First-principles data

[r2SCAN+rVV10] monoclinic C13H12O2S2 (#4): formation energy = -0.12 eV/atom
[r²SCAN] orthorhombic Ga1 N1 Sc4 Sn1 (#63): formation energy = -1.10 eV/atom
[r2SCAN+rVV10] MgSn5Br12 (C2/m): formation energy = -0.93 eV/atom
[r²SCAN] monoclinic Al1 Co5 La12 (#12): formation energy = -0.06 eV/atom
[r²SCAN] trigonal Al4 Pr3 Si6 (#164): formation energy = -0.49 eV/atom
[r2SCAN+rVV10] monoclinic Cs2 Hg2 P2 Se6 (#12): formation energy = -0.56 eV/atom
[r2SCAN+rVV10] monoclinic As1 Fr1 Se3 (#4): formation energy = -0.59 eV/atom
[r²SCAN] orthorhombic Ag3 Ca1 Ga2 (#65): formation energy = -0.25 eV/atom
[r²SCAN] monoclinic Al3 Ba1 Pt2 (#12): formation energy = -0.91 eV/atom
[r²SCAN] orthorhombic Hf1 P1 Ta1 (#62): formation energy = -1.06 eV/atom
[r²SCAN] orthorhombic Co1 Mg1 Sc1 (#63): formation energy = -0.13 eV/atom
[r²SCAN] monoclinic Y5 Zn1 (#12): formation energy = -0.08 eV/atom
[r2SCAN+rVV10] monoclinic Ag1 Sn3 Te4 (#13): formation energy = -0.23 eV/atom
[r²SCAN] tetragonal Ag1 Ca1 Mg2 (#129): formation energy = -0.16 eV/atom
[r²SCAN] trigonal Bi1 O6 Pt1 Te1 (#163): formation energy = -0.92 eV/atom
[r²SCAN] hexagonal Li1 Sn1 Tm1 (#186): formation energy = -0.72 eV/atom
[r2SCAN+rVV10] triclinic Ca2Al(OH)6Br·2H2O (#2): formation energy = -1.79 eV/atom
[r²SCAN] tetragonal Fe1 Nb1 Pd6 (#123): formation energy = -0.31 eV/atom
[r2SCAN+U] triclinic Cr4 Cu3 O24 P6 (#2): formation energy = -2.22 eV/atom
[r²SCAN] Hf4InGaP2 (P-6m2): formation energy = -0.89 eV/atom
[r²SCAN] orthorhombic La3 Pt3 Si7 (#38): formation energy = -1.01 eV/atom
[r²SCAN] monoclinic Ag2 Ca8 Ni1 (#12): formation energy = -0.09 eV/atom
[r2SCAN+rVV10] triclinic C14H8S4 (dibenzotetrathiafulvalene) (#2): formation energy = 0.10 eV/atom
[r2SCAN+rVV10] monoclinic Br1 Se4 V1 (#15): formation energy = -0.48 eV/atom
[r²SCAN] monoclinic Eu1 O8 Rb1 Te2 (#15): formation energy = -1.70 eV/atom
[r2SCAN+U] rhombohedral F6 Ni1 Tc1 (#148): formation energy = -2.43 eV/atom
[r2SCAN+rVV10] monoclinic Br5 Rb6 (#12): formation energy = -1.77 eV/atom
[r²SCAN] monoclinic Ni2 Pt3 Ti4 (#12): formation energy = -0.73 eV/atom
[r2SCAN+U] rhombohedral Ag2 Cl6 Co1 Mn1 (#146): formation energy = -1.03 eV/atom
[r²SCAN] monoclinic Co1 Fe4 Ir1 (#12): formation energy = -0.17 eV/atom
[r²SCAN] cubic Fe1 Mo1 Ru1 Zn1 (#216): formation energy = 0.05 eV/atom
[r²SCAN] monoclinic Ga1 O12 P4 Rb1 (#12): formation energy = -2.34 eV/atom